Computed values

According to r2SCAN, Pt2RhAl (Fmmm) has a N_5d(E_F) of Pt in states/(eV·Pt atom) of 0.51, a N_4d(E_F) of Rh in states/(eV·Rh atom) of 0.99 and a N_3p(E_F) of Al in states/(eV·Al atom) of 0.14.

According to r2SCAN, IrPdIn2 (P4/mmm) has a N_5d(E_F) of Ir in states/(eV·Ir atom) of 0.22, a N_4d(E_F) of Pd in states/(eV·Pd atom) of 0.15, a N_5s(E_F) of In in states/(eV·In atom) of 0.033 and a N_5p(E_F) of In in states/(eV·In atom) of 0.16.

According to r2SCAN, Ca2HfNbAs4 (P2/m) has a N_3d(E_F) of Ca in states/(eV·Ca atom) of 0.12, a N_5d(E_F) of Hf in states/(eV·Hf atom) of 0.41, a N_4d(E_F) of Nb in states/(eV·Nb atom) of 1.55, a N_4s(E_F) of As in states/(eV·As atom) of 0.006 and a N_4p(E_F) of As in states/(eV·As atom) of 0.17.

At the r2SCAN level, La12Rh6Sn (Im-3) shows a N_5d(E_F) of La in states/(eV·La atom) of 0.68, a N_4f(E_F) of La in states/(eV·La atom) of 0.053, a N_4d(E_F) of Rh in states/(eV·Rh atom) of 0.21, a N_5s(E_F) of Sn in states/(eV·Sn atom) of 0.003 and a N_5p(E_F) of Sn in states/(eV·Sn atom) of 0.28.